- amorphous mixed oxide of indium, gallium and zinc in the atomic proportions 4:1:1, O atom (of a hydroxyl; neighbours In at 2.09 Å (which has 5 O), In at 2.28 Å (6 O), In at 2.41 Å (6 O); H at 0.972 Å; 0.97 Å from the defect) at interstitial H (charge +1; as a hydroxyl; nearest metals In at 2.5 Å, In at 2.5 Å, In at 2.8 Å, In at 3.0 Å and In at 3.3 Å): r²SCAN (remark: not checked against measurements; a learned potential made the glass; without the cell's charged background, about 0.2 eV higher per unit of positive charge; with the core hole its sign may differ) O 1s XPS binding energy shift (initial-state approximation) referenced to the mean of all O sites in the defect-free film 0.97 eV, defect-induced initial-state shift in the O 1s binding energy of the same atom 1.78 eV
- amorphous mixed oxide of indium, gallium and zinc in the atomic proportions 1:1:2, O atom (bonded to 1 Ga and 2 Zn; 2.93 Å from the defect) at an O vacancy with one H 3.1 Å away (charge -1; as H on metal; the missing O was bonded to 2 Ga and 1 Zn; the metals nearest to the vacant site are In at 1.8 Å, Zn at 2.1 Å, Ga at 2.7 Å, In at 3.0 Å and Ga at 3.1 Å): r²SCAN (remark: not checked against measurements; a learned potential made the glass; it may ionize in a larger cell; metals trap two of the electrons, and in HSE06 such forms are almost never as stable as charge +1; without the cell's charged background, about 0.2 eV higher per unit of positive charge; with the core hole its sign may differ) O 1s XPS binding energy shift (initial-state approximation) referenced to the mean of all O sites in the defect-free film -0.34 eV, defect-induced initial-state shift in the O 1s binding energy of the same atom 0.17 eV
- non-crystalline In2O3, O atom (bonded to 3 In; 3.60 Å from the defect) at an O vacancy (charge +2; the missing O was bonded to 4 In; nearest metals In at 2.3 Å, In at 2.5 Å, In at 2.5 Å, In at 2.7 Å and In at 3.7 Å): r²SCAN (remark: not checked against measurements; a learned potential made the glass; without the cell's charged background, about 0.2 eV higher per unit of positive charge; with the core hole its sign may differ) O 1s XPS binding energy shift (initial-state approximation) referenced to the mean of all O sites in the defect-free film -0.23 eV, defect-induced initial-state shift in the O 1s binding energy of the same atom -0.14 eV
- amorphous mixed oxide of indium, gallium and zinc in the atomic proportions 2:1:1, O atom (bonded to 2 In and 1 Ga; 3.82 Å from the defect) at interstitial H (charge +1; as a hydroxyl; nearest metals Ga at 2.3 Å, In at 2.6 Å, In at 2.8 Å, Ga at 3.1 Å and In at 3.2 Å): r²SCAN (remark: not checked against measurements; a learned potential made the glass; includes a lasting rearrangement of the glass; without the cell's charged background, about 0.2 eV higher per unit of positive charge; with the core hole its sign may differ) O 1s XPS binding energy shift (initial-state approximation) referenced to the mean of all O sites in the defect-free film 0.14 eV, defect-induced initial-state shift in the O 1s binding energy of the same atom 0.22 eV
- amorphous indium-zinc oxide (5:1 In:Zn), O atom (bonded to 3 In; to 4 In without the defect; 3.80 Å from the defect) at an O vacancy holding two H (charge +2; as one H on metal and a hydroxyl; the missing O was bonded to 3 In; nearest metals In at 2.0 Å, In at 2.3 Å, In at 2.7 Å, Zn at 2.8 Å and In at 3.5 Å): r²SCAN (remark: not checked against measurements; a learned potential made the glass; without the cell's charged background, about 0.2 eV higher per unit of positive charge; with the core hole its sign may differ) O 1s XPS binding energy shift (initial-state approximation) referenced to the mean of all O sites in the defect-free film -0.01 eV, defect-induced initial-state shift in the O 1s binding energy of the same atom 0.22 eV
- a-InGaZnO4 obtained at a quenching rate of 3 K ps⁻¹, O atom (bonded to 1 In, 2 Ga and 1 Zn; 3.32 Å from the defect) at interstitial H (charge +1; as a hydroxyl; nearest metals Ga at 2.5 Å, In at 2.7 Å, Ga at 2.9 Å, In at 3.1 Å and Zn at 3.1 Å): r²SCAN (remark: not checked against measurements; a learned potential made the glass; without the cell's charged background, about 0.2 eV higher per unit of positive charge; with the core hole its sign may differ) O 1s XPS binding energy shift (initial-state approximation) referenced to the mean of all O sites in the defect-free film 0.31 eV, defect-induced initial-state shift in the O 1s binding energy of the same atom 0.38 eV
- amorphous Ga-Zn oxide (Ga:Zn = 1:5), O atom (bonded to 4 Zn; 2.93 Å from the defect) at an O vacancy (charge 0; the missing O was bonded to 4 Zn; nearest metals Zn at 1.3 Å, Zn at 1.7 Å, Zn at 1.8 Å, Zn at 2.9 Å and Zn at 3.5 Å): r²SCAN (remark: not checked against measurements; a learned potential made the glass; with the core hole its sign may differ) O 1s XPS binding energy shift (initial-state approximation) referenced to the mean of all O sites in the defect-free film -0.24 eV, defect-induced initial-state shift in the O 1s binding energy of the same atom -0.07 eV
- amorphous Ga-Zn oxide (Ga:Zn = 1:1), O vacancy holding one H (charge +1): r²SCAN (remark: not checked against measurements; a learned potential made the glass; without the cell's charged background, about 0.2 eV higher per unit of positive charge; with the core hole its sign may differ; some sites include a lasting rearrangement of the glass) initial-state ΔE_B(O 1s) (mean for the defect's O neighbors within 4 Å, referenced to the same atoms in the defect-free cell, averaged over 24 sites) 0.11 eV, minimum over 24 defect sites of the mean initial-state O 1s core-level binding-energy shift of O atoms within 4 Å of the defect, relative to the same atoms without the defect -0.01 eV, highest of 24 per-site averages of the initial-state O 1s XPS binding energy shift for oxygen within 4 Å of the defect, with respect to the same atoms in its absence 0.34 eV
- amorphous indium-zinc oxide (1:3 In:Zn), O atom (neighbours Zn at 1.89 Å (which has 3 O), Zn at 2.06 Å (4 O), Zn at 2.06 Å (4 O), In at 2.25 Å (5 O); 1.57 Å from the defect) at an O vacancy (charge +2; the missing O was bonded to 1 In and 3 Zn; nearest metals Zn at 2.1 Å, Zn at 2.1 Å, In at 2.5 Å, Zn at 2.8 Å and In at 3.3 Å): r²SCAN (remark: not checked against measurements; a learned potential made the glass; without the cell's charged background, about 0.2 eV higher per unit of positive charge; with the core hole its sign may differ) O 1s XPS binding energy shift (initial-state approximation) referenced to the mean of all O sites in the defect-free film 1.23 eV, defect-induced initial-state shift in the O 1s binding energy of the same atom 1.03 eV
- amorphous mixed oxide of indium, gallium and zinc in the atomic proportions 1:3:6, O atom (bonded to 1 Ga and 3 Zn; 3.05 Å from the defect) at interstitial H (charge +1; as a hydroxyl; nearest metals Zn at 2.3 Å, Zn at 2.4 Å, Zn at 2.5 Å, Ga at 2.8 Å and Zn at 2.8 Å): r²SCAN (remark: not checked against measurements; a learned potential made the glass; without the cell's charged background, about 0.2 eV higher per unit of positive charge; with the core hole its sign may differ) O 1s XPS binding energy shift (initial-state approximation) referenced to the mean of all O sites in the defect-free film -0.06 eV, defect-induced initial-state shift in the O 1s binding energy of the same atom 0.38 eV
- amorphous mixed oxide of indium, gallium and zinc in the atomic proportions 2:3:1, O atom (bonded to 1 In, 1 Ga and 1 Zn; 3.21 Å from the defect) at interstitial H (charge +1; as a hydroxyl; nearest metals Ga at 2.6 Å, In at 2.7 Å, In at 2.7 Å, Zn at 3.2 Å and Ga at 3.2 Å): r²SCAN (remark: not checked against measurements; a learned potential made the glass; includes a lasting rearrangement of the glass; without the cell's charged background, about 0.2 eV higher per unit of positive charge; with the core hole its sign may differ) O 1s XPS binding energy shift (initial-state approximation) referenced to the mean of all O sites in the defect-free film -0.29 eV, defect-induced initial-state shift in the O 1s binding energy of the same atom -0.04 eV
- amorphous mixed oxide of indium, gallium and zinc in the atomic proportions 1:3:2, O atom (neighbours Ga at 1.84 Å (which has 4 O), Ga at 1.90 Å (5 O), In at 2.11 Å (5 O); 2.9 Å from the defect) at an O vacancy (charge +2; the missing O was bonded to 2 Ga and 1 Zn; nearest metals Ga at 1.9 Å, Zn at 2.6 Å, Ga at 2.6 Å, Ga at 3.3 Å and Zn at 3.4 Å): r²SCAN (remark: not checked against measurements; a learned potential made the glass; without the cell's charged background, about 0.2 eV higher per unit of positive charge; with the core hole its sign may differ) O 1s XPS binding energy shift (initial-state approximation) referenced to the mean of all O sites in the defect-free film 0.10 eV, defect-induced initial-state shift in the O 1s binding energy of the same atom -0.42 eV